Calculated properties

| Formula | Case | Theory | Remark | Result |
|---|---|---|---|---|
| gas-phase reaction TaCpCl4 → TaCpCl3 + Cl | - | a collision-limit estimate on r²SCAN-D4//PBE0-D3(BJ) | not checked against measurements | log10 of an upper bound on the high-pressure rate constant in s⁻¹ (200 °C) -19.3; log10 of an upper bound on the high-pressure rate constant in s⁻¹ (300 °C) -13.0; log10 of an upper bound on the high-pressure rate constant in s⁻¹ (400 °C) -8.5 |
| gas-phase reaction [Ca(Me-amd)2]2 → 2 Ca(Me-amd)2 | Me-amd: N,N'-dimethylacetamidinato | a collision-limit estimate on r²SCAN-D4//PBE0-D3(BJ) | not checked against measurements | log10 of an upper bound on the high-pressure rate constant in s⁻¹ (200 °C) -0.5; log10 of an upper bound on the high-pressure rate constant in s⁻¹ (300 °C) 2.9; log10 of an upper bound on the high-pressure rate constant in s⁻¹ (400 °C) 5.3 |
| gas-phase reaction Rh(tfac)3 → Rh(tfac)2 + tfac | tfac: trifluoroacetylacetonato | a collision-limit estimate on ωB97M(2)//PBE0-D3(BJ) | not checked against measurements | log10 of an upper bound on the high-pressure rate constant in s⁻¹ (400 °C) -2.8 |
| gas-phase reaction Pb(NMe2)3 → Pb(NMe2)2 + NMe2 | - | a collision-limit estimate on CCSD(T)//PBE0-D3(BJ) | not checked against measurements; the program warned about an electronic state | log10 of an upper bound on the high-pressure rate constant in s⁻¹ (200 °C) 12.4 |
| gas-phase reaction BMe2(SiH3) → BMe(SiH3) + Me | - | a collision-limit estimate on CCSD(T)//PBE0-D3(BJ) | not checked against measurements | log10 of an upper bound on the high-pressure rate constant in s⁻¹ (200 °C) -26.9; log10 of an upper bound on the high-pressure rate constant in s⁻¹ (300 °C) -19.0; log10 of an upper bound on the high-pressure rate constant in s⁻¹ (400 °C) -13.4 |
| the gas-phase reaction [Ca(OMe)2]2 → 2 Ca(OMe)2 | - | a collision-limit estimate on ωB97M-V//PBE0-D3(BJ) | not checked against measurements | log10 of an upper bound on the high-pressure rate constant in s⁻¹ (200 °C) -7.1; log10 of an upper bound on the high-pressure rate constant in s⁻¹ (300 °C) -2.6; log10 of an upper bound on the high-pressure rate constant in s⁻¹ (400 °C) 0.6 |
| the gas-phase reaction AlMeCl2 → AlCl2 + Me | - | a collision-limit estimate on PBE0-D3(BJ) | not checked against measurements | log10 of an upper bound on the high-pressure rate constant in s⁻¹ (200 °C) -19.7; log10 of an upper bound on the high-pressure rate constant in s⁻¹ (300 °C) -13.2; log10 of an upper bound on the high-pressure rate constant in s⁻¹ (400 °C) -8.6 |
| the gas-phase reaction [In(OMe)]2 → 2 In(OMe) | - | a collision-limit estimate on CCSD(T)//PBE0-D3(BJ) | not checked against measurements | log10 of an upper bound on the high-pressure rate constant in s⁻¹ (200 °C) 0.8 |
| gas-phase reaction In(SiH3)Cl2 → In(SiH3)Cl + Cl | - | a collision-limit estimate on ωB97M(2)//PBE0-D3(BJ) | not checked against measurements | log10 of an upper bound on the high-pressure rate constant in s⁻¹ (200 °C) -25.3; log10 of an upper bound on the high-pressure rate constant in s⁻¹ (300 °C) -17.9; log10 of an upper bound on the high-pressure rate constant in s⁻¹ (400 °C) -12.7 |
| gas-phase reaction GaCl2(Me-amd) → GaCl2 + Me-amd | Me-amd: N,N'-dimethylacetamidinato | a collision-limit estimate on r²SCAN-D4//PBE0-D3(BJ) | not checked against measurements | log10 of an upper bound on the high-pressure rate constant in s⁻¹ (200 °C) -21.8; log10 of an upper bound on the high-pressure rate constant in s⁻¹ (300 °C) -14.5; log10 of an upper bound on the high-pressure rate constant in s⁻¹ (400 °C) -9.3 |
| gas-phase reaction TiCl3(OSiMe3) → TiCl3 + OSiMe3 | - | a collision-limit estimate on CCSD(T)//PBE0-D3(BJ) | not checked against measurements | log10 of an upper bound on the high-pressure rate constant in s⁻¹ (200 °C) -34.2; log10 of an upper bound on the high-pressure rate constant in s⁻¹ (300 °C) -24.8; log10 of an upper bound on the high-pressure rate constant in s⁻¹ (400 °C) -18.2 |
| gas-phase reaction Hf(OMe)3(OiPr) → Hf(OMe)2(OiPr) + OMe | - | a collision-limit estimate on r²SCAN-D4//PBE0-D3(BJ) | not checked against measurements | log10 of an upper bound on the high-pressure rate constant in s⁻¹ (200 °C) -31.1 |